| Formula | Theory | Remark | Forward activation barrier from the adsorbed reactant [eV] |
|---|---|---|---|
| reaction SiBr2I* → SiBr2* + I* on Si-terminated ZrSi2(021) (axes c < a < b) | r2SCAN+rVV10//rev-vdW-DF2 | the same calculation in rev-vdW-DF2 missed its lab check | 0.05 |
| the reaction PF* → F* + P* on Rh(111) | rev-vdW-DF2 | this method missed its lab check | 0.99 |